First-principles data

tetragonal NbVIr2 (space group No. 123)
functional: BEEF-vdW
remark: doubtful: it includes the strain energy of another functional's geometry
ΔH_mix relative to NbIr (P4/mmm) and VIr (P4/mmm): 13.30 meV per atom